vdW-DF2 predicts that NbMoSe₄ (space group Pmmn) (remark: doubtful) has an electronic density of states near the Fermi level (within about 0.4 eV) of 0.505 states/eV per atom.

GGA-PBE predicts that gallium-site lead (Pb_{Ga}) (next to 3 In and 6 La) in In₃La₃TlGa₂ (space group P3) (1 in 6) has an electronic density of states near the Fermi level (within about 0.4 eV) of 0.631 states/eV per atom.

r²SCAN predicts that C15 ScAl₂ has an electronic density of states near the Fermi level (within about 0.4 eV) of 0.506 states/eV per atom.

GGA-PBE gives a neutral vacancy on the nitrogen sublattice (V_{N}) in Hf₂ZrCN₂ (space group I4/mmm) (30-atom cell) an electronic density of states near the Fermi level (within about 0.4 eV) of 0.246 states/eV per atom.

vdW-DF-cx predicts that neutral interstitial strontium (Srᵢ) in SrPd₂AsP (space group I4mm) (25-atom cell) has an electronic density of states near the Fermi level (within about 0.4 eV) of 0.334 states/eV per atom.

LAK predicts that a neutral vacancy on the palladium sublattice (V_{Pd}) (4-fold site) in dipalladium silicide (space group Pnma) (24-atom cell) has an electronic density of states near the Fermi level (within about 0.4 eV) of 0.197 states/eV per atom.

GGA-PBE predicts that a neutral hafnium antisite on the titanium site (Hf_{Ti}) in HfZrTiN₃ (space group P3m1) (24-atom cell) has an electronic density of states near the Fermi level (within about 0.4 eV) of 0.327 states/eV per atom.

GGA-PBE gives selenium-site bromine (Br_{Se}) (site 4 of 4) in Pt₃S₂Se₄ (space group P3m1) (25% Br) an electronic density of states near the Fermi level (within about 0.4 eV) of 0.435 states/eV per atom.

GGA-PBEsol gives Pb substituting for Al (next to 6 Al, 4 Cu and 4 Ru) in RuCu2Al3 (space group Pmma) (1 in 12) an electronic density of states near the Fermi level (within about 0.4 eV) of 0.349 states/eV per atom.

revPBE predicts that Sn₃Si₅ (space group R3m) (under +1.6% of biaxial strain in the (0001) plane) has an electronic density of states near the Fermi level (within about 0.4 eV) of 0.058 states/eV per atom.

r²SCAN predicts that a neutral vacancy on the carbon sublattice (V_{C}) in NbWCN (space group Pmm2) (32-atom cell) has an electronic density of states near the Fermi level (within about 0.4 eV) of 0.203 states/eV per atom.

GGA-PBE predicts that a neutral N interstitial in L12 MnNi3 (space group Pm-3m) (32-atom cell) (remark: doubtful) has an electronic density of states near the Fermi level (within about 0.4 eV) of 0.892 states/eV per atom, a near-E_F spin polarization of 9.59 % and a total magnetization of the cell of 37.86 μ_B.

GGA-PBE gives a neutral vacancy on the germanium sublattice (V_{Ge}) (next to 3 Si and 1 Sn) in SnSiGe₂ (space group R3m) (28-atom cell) an electronic density of states near the Fermi level (within about 0.4 eV) of 0.250 states/eV per atom.

LDA gives In (space group Im-3m) (remark: doubtful) an electronic density of states near the Fermi level (within about 0.4 eV) of 0.502 states/eV per atom.

GFN1-xTB (tight binding) predicts that NbW₂MoS₈ (space group Pmm2) has an electronic density of states near the Fermi level (within about 0.4 eV) of 0.317 states/eV per atom.

LDA predicts that Al substituting for Si (site 4 of 4) in SiSn (space group P1) (1 in 16) has an electronic density of states near the Fermi level (within about 0.4 eV) of 0.130 states/eV per atom.